hybrid DFT (HSE06) run on ordered Sr3Si0.5Ge0.5O (P4/mmm) finished: bulk modulus K = 51 GPa
vdW-DF run on In2Ti2O7 (C2/m) (remark: without LO-TO splitting) finished: maximum zone-center phonon frequency (no LO-TO splitting) = 831 1/cm
DFT-LDA run on Ti2Co3Al (P4/mmm) (remark: doubtful) finished: formation energy from the elements = -0.54 eV per atom
hybrid DFT (HSE06) run on Cs2CuIrCl6 (Fm-3m) finished: electron band mass = 0.39 mₑ
WC run on CaC2 (I4/mmm), -3.6% biaxial strain in (110), no Poisson relaxation (remark: doubtful) finished: electron band mass = 0.39 mₑ
hybrid DFT (HSE06) run on LaAsO4 (I4_1/amd) finished: cell length a = 7.403 Å, lattice constant c = 6.558 Å, density ρ = 5.135 g cm⁻³, average nearest-neighbour interatomic distance = 1.822 Å, shortest La–neighbor distance in the first coordination shell = 2.459 Å, longest center-to-vertex distance in the La coordination polyhedron = 2.560 Å
DFT (r2SCAN) run on Hf2ZrO (Cc), +1% biaxial strain in the (001) plane finished: longest center-to-vertex distance in the O coordination polyhedron = 2.284 Å, strain along the (001) plane normal = -0.691 %
DFT (r2SCAN) run on Ag3Al5 (Cm) finished: cell length a = 17.91 Å, unit-cell parameter b = 2.923 Å, lattice constant c = 5.017 Å, density ρ = 5.826 g cm⁻³, average nearest-neighbour interatomic distance = 2.743 Å, lattice angle β of the conventional cell = 95.38 degrees
DFT (r2SCAN) run on USbAsO6, isolated sheet, under an in-plane biaxial strain of +1% (remark: doubtful) finished: E_vac − E_CBM = 4.25 eV
hybrid DFT (HSE06) run on wurtzite HgSe (P6_3mc) finished: theoretical Eg = 0.00 eV; vs expt.: HgSe (F-43m): band gap = 0.0 eV (zero-gap material)
hybrid DFT (HSE06) run on BaFePtP2 (F222) finished: total magnetic moment per atom = 0.00 μB/atom
PBEsol+DMFT run on LaNiAs2 (P4/nmm) finished: maximum dynamically screened moment of a d shell in the paramagnetic state = 0.115 μB, largest instantaneous d-electron local moment = 1.010 μB, ratio of the quasiparticle effective mass to the band mass = 1.229
hybrid DFT (HSE06) run on ordered Fe3Al0.5Ga0.5Si2 (P6/mmm) (remark: doubtful) finished: bulk modulus K = 128 GPa
MS2 run on LaAlSe2 (Cm) finished: theoretical lowest direct band-gap energy E_dir = 0.794 eV
DFT (r2SCAN) run on CaGaSn (P6_3/mmc) finished: cell length a = 4.471 Å, lattice constant c = 17.75 Å, density ρ = 4.938 g cm⁻³, average nearest-neighbour interatomic distance = 2.872 Å, shortest Ca–neighbor distance in the first coordination shell = 2.974 Å, longest center-to-vertex distance in the Ca coordination polyhedron = 3.288 Å
DFT (PBEsol) run on CrAu2 (Pnma) finished: density of states N(E) averaged over approximately EF ± 0.4 eV = 0.670 states/eV per atom, maximum spin magnetic moment on a single atom = 3.428 μB